First-principles data

tetragonal AgCu$_2$S$_4$Sb (I$\bar{4}$2m)
functional: r²SCAN
thermal expansion at 300 K (a): 13.2 ppm/K
thermal expansion at 300 K (b): 13.2 ppm/K
thermal expansion at 300 K (c): 5.5 ppm/K

Tb2FeC4 (Ibam)
functional: r²SCAN
thermal expansion at 300 K (a): 1.8 ppm/K
thermal expansion at 300 K (b): 12.4 ppm/K
thermal expansion at 300 K (c): 7.5 ppm/K

tetragonal Bi$_2$OS$_2$ (P4/nmm)
functional: r²SCAN+rVV10
thermal expansion at 300 K (a): 16.0 ppm/K
thermal expansion at 300 K (b): 16.0 ppm/K
thermal expansion at 300 K (c): 13.1 ppm/K

β-Mg$_2$O$_7$V$_2$
functional: r²SCAN
thermal expansion at 300 K (a): -0.3 ppm/K
thermal expansion at 300 K (b): 11.4 ppm/K
thermal expansion at 300 K (c): 25.0 ppm/K